Computed values

- clean Ru(0001) surface, reaction HfCl4 → HfCl3* + Cl* at a full inhibitor layer of trimethoxy(propyl)silane (bound by Si(nPr)(OMe)3 → SiC6H15O3* + ½ H2; 1.9 per nm²), 1.57 nm² cell: optB88-vdW//r2SCAN+rVV10 (remark: not checked against measurements; from a constrained structure, not a true saddle; the inhibitors move aside, over an unknown barrier; the top may be a constrained point on the way into the layer) energy of the transition state with respect to the separated reactants -0.10 eV, increase in TS energy caused by the inhibitor, relative to the uninhibited surface, each at its best site 2.15 eV
- an NbOI2-type monolayer of NbOCl2, at -2% strain along the halogen-bridged axis with the other axis held, relaxed from a polar start: DFT-LDA (remark: the same calculation in r2SCAN+rVV10 missed its lab check) polar displacement of the metals along the metal-oxygen chain axis 0.064 Å
- one H2 molecule on free-standing graphene with a Stone-Wales defect: HSE06-D3(BJ) on r2SCAN+rVV10 geometries (remark: r2SCAN+rVV10 missed its lab check on the few such cases measured) adsorption energy E_ads in the physisorbed state (negative when bound) -0.054 eV
- interstitial H in amorphous InGaZnO4 of low density (5.24 g/cm³), 168-atom sample no. 3: HISS + transition-state theory with r2SCAN prefactors (remark: a learned potential made the glass; the activation energy is too high, to judge by measurements) log10 of the defect diffusion coefficient in cm²/s for charge state +1 at 100 °C -19.6, log10 of the defect diffusion coefficient in cm²/s for charge state +1 at 200 °C -15.9, log10 of the defect diffusion coefficient in cm²/s for charge state +1 at 300 °C -13.5, log10 of the defect diffusion coefficient in cm²/s for charge state +1 at 400 °C -11.8
- surface-hydroxylated α-Al2O3(0001) with bridge-bonded OH at an areal density of 15.3 nm⁻², band of the O-H stretch of hydrogen-bonded OH bonded to two Al (2 modes per cell) at the reacting site before the step O-H* + HfI4 → O-HfI3* + HI, 1.4 nm² cell: DFT (PBEsol) (remark: such values missed their lab check in r2SCAN+rVV10) harmonic vibrational frequency (intensity-weighted average) 3400 cm^-1
- otherwise clean Ge(001)-2×1, reaction BH* → B* + H* (decomposition of an adsorbed fragment; the group's H moves to a surface Ge atom that is two bonds from its site) bridging the two atoms of one dimer (Ge and Ge), 2.56 nm² cell: r2SCAN+rVV10 (remark: not checked against measurements) reaction energy, E(products) − E(reactants) 0.35 eV
- amorphous SiO2 with 4.1 Si-CH3 per nm², etch step (*O)3Si(CH3) + HF(g) + NH3(g) → (*O)2SiF(CH3) + *OH + NH3(g) (HF breaking the Si-O back bond, with NH3 as the proton's relay), at the Si that starts bonded to O at 1.62, O at 1.64, O at 1.67 and C at 1.85 Å, whose 1.62 Å bond breaks, 1.45 nm² cell: HSE06-D3(BJ)//r2SCAN+rVV10 with a CCSD(T) cluster correction (remark: not checked against measurements; may include the release of crowding strain; one patch of a glass that a learned potential made; one site of one small amorphous model) energy of reaction for infinitely separated reactants and products -0.07 eV, E(adsorbed products) − E(separated reactants) -0.54 eV
- adlayer of CuCp on Al-terminated θ-CuAl2(001), 1.83 nm² cell: rev-vdW-DF2 work function at an adsorbate density of 0.5 nm⁻² 3.99 eV, mean Bader charge per adsorbate at 0.5 per nm² -1.11 e, work function at an adsorbate density of 1.6 nm⁻² 3.82 eV, mean Bader charge per adsorbate at 1.6 per nm² -1.91 e, work function at an adsorbate density of 2.7 nm⁻² 4.04 eV, mean Bader charge per adsorbate at 2.7 per nm² -1.13 e